Simulation summary

r2SCAN run on NiPt3 (P63/mmc) finished: volume scaling exponent of the magnetic moment = 1.42, bulk modulus −V(∂P/∂V) = 233 GPa
r2SCAN run on La5AlSn2 (I4/mcm) finished: formation enthalpy = -0.62 eV/atom
r2SCAN run on Mg2Ag2Au3 (C2/m) finished: ρλ along the worst axis = 15.0 ×10⁻¹⁶ Ω m²
r2SCAN run on Mg2Ag6Al (P4_2/mnm) finished: imaginary part of the dielectric constant due to interband transitions at 3 eV = 7.2, imaginary part of the dielectric constant due to interband transitions at 5 eV = 3.0
r2SCAN run on PrCuAl3 (I4mm) finished: rigidity modulus = 59.0 GPa, Young's modulus E = 145 GPa, Poisson's ratio (μ) = 0.23, mass per unit volume = 4.96 g cm⁻³, bulk modulus −V(∂P/∂V) = 89.4 GPa, universal anisotropy index (5G_V/G_R + K_V/K_R − 6) = 0.35
r2SCAN run on Ti2Ga (P63/mmc) finished: unscreened plasma energy of the conduction electrons = 2.37 eV, smallest principal value of unscreened ħω_p = 1.84 eV, lowest bulk plasmon energy = 16.99 eV, solar absorptivity of the opaque material = 45 %, VLT (10 nm film) = 22 %, spectral extent of optical hyperbolicity = 0.00 eV
r2SCAN run on Zr2RuPtBi2 (I-42d) finished: B/G = 2.42, v_l = 4.34 km s⁻¹, shear-wave speed c_s = 2.24 km s⁻¹, average sound speed v_avg = 2.51 km s⁻¹, θ_D = 265 K, amorphous limit of the lattice thermal conductivity = 0.62 W/mK
r2SCAN+rVV10 run on Tl2UO2Cl4 (C2/m) finished: density of states effective mass for electrons = 33 m_e, effective density of states at the conduction band edge at 300 K = 4.7e+21 cm⁻³, ΔE to next CB = 0.11 eV, hole effective mass = 1.7 m_e, hole DOS effective mass = 2.9 m_e, effective DOS N_v (T = 300 K) = 1.3e+20 cm⁻³
r2SCAN run on CdBeSe2 (Pmc2_1) finished: formation enthalpy = -0.80 eV/atom
r2SCAN run on Sc2CoGa2 (C2/m) (remark: metallic, and in good metals electrons carry most of the heat) finished: B/G = 2.24, v_l = 5.17 km s⁻¹, shear-wave speed c_s = 2.74 km s⁻¹, average sound speed v_avg = 3.06 km s⁻¹, θ_D = 352 K, amorphous limit of the lattice thermal conductivity = 0.88 W/mK
r2SCAN run on Hf2Rh5AlB2 (P4/mbm) finished: volume-normalised absorption cross-section of a small spherical particle in water over 400–700 nm = 14 μm²/μm³, volume-normalised absorption cross-section of a small spherical particle in water over 700–1350 nm = 4.5 μm²/μm³
HSE06 run on TlTmS2 (R-3m) (remark: 4f levels left out) finished: theoretical band-gap energy = 1.85 eV
r2SCAN run on TiV3B4 (Pmm2) finished: ε′(633 nm) = 2.7, dielectric loss factor ε″ at 633 nm wavelength = 21
HSE06 run on LaCoSeO6 (P312) finished: theoretical band-gap energy = 4.31 eV
r2SCAN+U run on Rb2NpI4Cl2 (C2/m) finished: mean energy of the filled iodine 5p states measured from the valence band edge = -1.13 eV, Cl 3p electron count per atom (filled states) = 5.4, mean energy of the filled chlorine 3p states measured from the valence band edge = -2.40 eV
r2SCAN run on ordered W0.5Mo0.5Cr (P4/mmm) finished: principal component of the electric field gradient at the tungsten site = -0.11 ×10²¹ V/m², (V_xx − V_yy)/V_zz at the W site = 0.00, principal component of the electric field gradient at the molybdenum site = -0.01 ×10²¹ V/m², principal component of the electric field gradient at the chromium site = 0.02 ×10²¹ V/m²
r2SCAN run on CoAgAl2 (P4/mmm) finished: plasma frequency = 5.64 eV, square root of the mean-square Fermi velocity = 8.80 ×10⁵ m/s, resistivity–mean free path product (ρλ) = 14.0 ×10⁻¹⁶ Ω m², minimum plasma energy ħω_p = 4.57 eV, largest principal value of ω_p = 6.11 eV, ρλ along the most favorable axis = 12.2 ×10⁻¹⁶ Ω m²
r2SCAN run on Fr2AgAlF6 (Fm-3m) finished: B/G = 7.16, v_l = 2.98 km s⁻¹, shear-wave speed c_s = 1.02 km s⁻¹, average sound speed v_avg = 1.16 km s⁻¹, θ_D = 134 K, amorphous limit of the lattice thermal conductivity = 0.42 W/mK
r2SCAN+rVV10 run on Sn(PF6)F (P1) finished: stiffness coefficient c45 = 3.1 GPa, stiffness coefficient c46 = 3.0 GPa, stiffness coefficient c56 = 1.1 GPa
r2SCAN+rVV10 shifted to the HSE06 gap run on BaCuPuTe3 (Cmcm) finished: refractive index n_a at 589 nm = 3.04, refractive index n along [010] at λ = 589 nm = 3.03, refractive index along the c axis at 589 nm = 2.81
r2SCAN+U run on Ba2Cu3RhF12 (R-3m) finished: Ba 5p electron count per atom (filled states) = 6.0, DOS-weighted average of E − E_F over occupied Ba 5p states = -12.30 eV, Cu 3d electron count per atom (filled states) = 9.4, DOS-weighted average of E − E_F over occupied Cu 3d states = -4.46 eV, Rh 4d electron count per atom (filled states) = 7.1, DOS-weighted average of E − E_F over occupied Rh 4d states = -2.81 eV
r2SCAN run on LaGd2Mg3Ir3 (Amm2) finished: mean Bader atomic volume of lanthanum = 22.0 Å^3, mean Bader atomic volume of gadolinium = 18.4 Å^3, mean Bader atomic volume of magnesium = 6.8 Å^3, mean Bader atomic volume of iridium = 37.4 Å^3
r2SCAN+rVV10 run on Rb2BaNp2S7 (I4/mmm) finished: net magnetization = 0.00 μB/atom
r2SCAN+rVV10 run on C14H16N2O8Zn (P-1) finished: energy above hull (E_hull) = 235 meV atom⁻¹, cohesive energy = 4.81 eV/atom, mass per unit volume = 1.92 g cm⁻³